Ge dangling bond (O_3≡Ge•) near the nitrided GeO2/Ge(001) interface, 5.1 Å into the amorphous GeO2 from interface 1, total charge 0, reaction: Ge• + H2 → Ge-H + H by r²SCAN (remark: one path at one site in one model; the end was held apart, and is no minimum; not checked against measurements) -> final-state energy relative to the isolated neutral dangling bond and gas-phase H2 1.03 eV
Si dangling bond backed by two Si and one Ge near the interface of the HfO2/SiO2 stack on Si0.5Ge0.5(001) strained to Si, 0.6 Å into the Si0.5Ge0.5 from interface 4, the lower (001) face of Si0.5Ge0.5 against SiO2, total charge 0, reaction: Si• + H2 → Si-H + H by HISS (remark: one path at one site in one model; the released atom ends up bonded, not free; the products have a lower arrangement; the same calculation in HSE06 missed its lab check) -> final-state energy relative to the isolated neutral dangling bond and gas-phase H2 0.59 eV
a Ga dangling bond (backed by three N) near the interface of Si3N4 on the polar faces of GaN, 0.6 Å into the GaN from interface 1, the Ga face, (0001), of GaN against Si3N4, total charge 0, reaction: Ga• + H2 → Ga-H + H by HSE06 (remark: one path at one site in one model; the released atom ends up bonded, not free; an end point may not be fully relaxed; not checked against measurements) -> final-state energy relative to the isolated neutral dangling bond and gas-phase H2 1.19 eV, reaction energy for infinitely separated reactants and products 1.05 eV
N DB with three Al back bonds near the Al2O3/(0001) Al0.25Ga0.75N interface, 1.1 Å into the Al0.25Ga0.75N from interface 2, the N face, (000-1), of Al0.25Ga0.75N against Al2O3, total charge 0, reaction: N• + H2 → N-H + H by LC-ωPBE (remark: one path at one site in one model; the H2 is bound to the site; the released atom ends up bonded, not free; not checked against measurements) -> final-state energy relative to the isolated neutral dangling bond and gas-phase H2 -0.17 eV, reaction energy for infinitely separated reactants and products -0.39 eV
N dangling bond (backed by two Si) near the interface of Si3N4 on the polar faces of Al0.25Ga0.75N, 1.8 Å into the amorphous Si3N4 from interface 2, the N face, (000-1), of Al0.25Ga0.75N against Si3N4, total charge 0, reaction: among the atoms of N• + H2, a step that breaks N-H and N-H and forms N-Si, N-H and Si-H by HISS (remark: one path at one site in one model; the dangling bond's spin starts on another atom; the products have a lower arrangement; not checked against measurements) -> final-state energy relative to the isolated neutral dangling bond and gas-phase H2 -0.19 eV
undercoordinated Ge atom (three bonds to Si, one dangling bond) near the boundary between SiO2 and the (001) surface of relaxed Si0.75Ge0.25, 0.5 Å into the Si0.75Ge0.25 from interface 2, total charge 0, reaction: Ge• + H2 → Ge-H + H by HISS (remark: one path at one site in one model; the end is hardly a minimum; the same calculation in HSE06 missed its lab check) -> final-state energy relative to the isolated neutral dangling bond and gas-phase H2 1.33 eV
near-interface Si dangling bond backed by three Si, HfSiO4 on Si(001), 0.6 Å into the Si from interface 1, the upper (001) face of Si against HfSiO4, total charge 0, reaction: Si• + H2 → Si-H + H by r²SCAN+rVV10 (remark: one path at one site in one model; the released atom ends up bonded, not free; the products have a lower arrangement; the same calculation in HSE06 missed its lab check) -> final-state energy relative to the isolated neutral dangling bond and gas-phase H2 0.95 eV
N DB with three Ga back bonds near the SiO2/(1-100) GaN interface, 0.8 Å into the GaN from interface 1, total charge 0, reaction: N• + H2 → N-H + H by HSE06 (remark: one path at one site in one model; the products have a lower arrangement; not checked against measurements) -> final-state energy relative to the isolated neutral dangling bond and gas-phase H2 -0.21 eV